First-principles data

gas-phase reaction NbCp(CO)4 → Nb(CO)4 + Cp
functional: a collision-limit estimate on ωB97M(2)//PBE0-D3(BJ) with Lindemann falloff
remark: not checked against measurements
log10 of the upper-bound rate coefficient in s⁻¹ (300 °C, 100 Pa N2 buffer gas): -24.6

gas-phase reaction ScCp2Cl → ScCpCl + Cp
functional: a collision-limit estimate on CCSD(T)//PBE0-D3(BJ) with Lindemann falloff
remark: not checked against measurements; the program warned about an electronic state
log10 of the upper-bound rate coefficient in s⁻¹ (300 °C, 100 Pa N2 buffer gas): -18.1